1. monoclinic O$_{2}$Zr (No. 14), O interstitial neighboring an O interstitial, in its lowest form at each charge: HSE06 (remark: not checked against measurements) relaxation volume (charge state +1, electron reservoir at the VBM) 8.7 Å³, defect relaxation volume in charge state +1 at E$_{F}$ = E$_{CBM}$ 8.1 Å³
2. fluorinated α-Al2O3(0001), with 10.2 F per nm², reaction Al(CO)* + 3 F* → Al vacancy + AlF3(CO)(g) at a top Al atom (originally bonded to 3 F and 3 O), in a rebuilt form of the surface, 1.37 nm² cell: ωB97M-V//r2SCAN+rVV10 (remark: not checked against measurements; the starting site has a lower form; the surface has many rebuilt forms, and lower ones may exist) E$_{des}$(etch product) 4.74 eV